{"compound": "Ni8 Pt2 Si1", "space_group": "C2/m, #12", "method": "r2SCAN meta-GGA", "bulk modulus [GPa]": 229}
{"compound": "Nb4 Rh2 Ta5", "space_group": "C2/m, #12", "method": "r2SCAN meta-GGA", "EFG tensor eigenvalue V_zz for Rh [×10²¹ V/m²]": -7.13, "EFG asymmetry parameter η at the Rh site": 0.54}
{"compound": "Fe1 O3 S1 Sr2", "space_group": "P4/nmm, #129", "method": "r2SCAN meta-GGA", "density of states at the Fermi level [per eV per atom]": 0.11}
{"compound": "Fe1 Ni3", "space_group": "I4/mmm, #139", "method": "r2SCAN meta-GGA", "calculated band-gap energy [eV]": 0.00}
{"compound": "As1 Ca1 Mg2 P1", "space_group": "P3m1, #156", "method": "r2SCAN meta-GGA", "minimum Mg–P interatomic distance [Å]": 2.59, "minimum Mg–As interatomic distance [Å]": 2.62, "minimum Ca–P interatomic distance [Å]": 3.04}
{"compound": "Al4 Au3 Ca2 Cu1", "space_group": "P4̄m2, #115", "method": "r2SCAN meta-GGA", "D(E_F) with spin-orbit interaction [per eV per atom]": 0.41}
{"compound": "Ba1 Mg12", "space_group": "I4/mmm, #139", "method": "r2SCAN meta-GGA", "unscreened plasma frequency [eV]": 4.00, "root-mean-square Fermi velocity [×10⁵ m/s]": 6.36, "electrical resistivity times electron MFP [×10⁻¹⁶ Ω m²]": 21.3, "lowest free-carrier plasma energy [eV]": 3.44, "Drude plasma energy (maximum over directions) [eV]": 4.95, "resistivity–mean free path product along the best axis [×10⁻¹⁶ Ω m²]": 15.0}
{"compound": "Au8 Ga1 Zn5", "space_group": "I4̄, #82", "method": "r2SCAN meta-GGA", "E_f [eV per atom]": -0.12}